First-principles data

Compound  Space group  System  Functional  Remark  Result  measured
KLiZnO$_2$  C2/m  -  HSEsol  -  computed largest energy gap near the Fermi level 3.848 eV; computed HOMO-LUMO gap 3.848 eV  -
layered lithium niobite  -  Ru dopant on a Nb site, site fraction 1/8  DFT-PBEsol  -  computed largest energy gap near the Fermi level 0.669 eV; computed HOMO-LUMO gap 0.000 eV  -
hexagonal gadolinium oxide  P$\bar{3}$m1  Sr dopant on a Gd site, site fraction 1/12  DFT-HSE06  -  computed largest energy gap near the Fermi level 5.092 eV; computed HOMO-LUMO gap 0.000 eV; M$_{tot}$ per cell 76 Bohr magnetons; max. atomic spin moment m$_s$ 6.918 Bohr magnetons  undoped Gd2O3 (bixbyite, Ia-3): band gap = 5.3 eV
Pb3TeO4I2  C2  neutral O vacancy, 30-atom cell  DFT-HSE06  -  computed largest energy gap near the Fermi level 1.970 eV; computed HOMO-LUMO gap 1.970 eV  -
Rb2Sr4Bi2O9F  Pmmm  middle pair  TPSSh  -  computed largest energy gap near the Fermi level 1.281 eV  -
monoclinic aluminum niobate  C2/m  -  evGW0@r2SCAN  -  computed largest energy gap near the Fermi level 6.019 eV; computed HOMO-LUMO gap 6.019 eV  -
Sr$_2$ScBiO$_6$  P2$_1$/c  Ca dopant on a Sc site, site fraction 1/4  DD-RSH-CAM  doubtful: the k-mesh, or the interpolation on it, may be too coarse  computed largest energy gap near the Fermi level 3.863 eV  -
magnesium boron nitride (Mg$_3$BN$_3$)  P6$_3$/mmc  Cu dopant on a B site, site fraction 1/6  B3PW91  -  computed largest energy gap near the Fermi level 1.909 eV; M$_{tot}$ per cell 2 Bohr magnetons; max. atomic spin moment m$_s$ 0.444 Bohr magnetons  -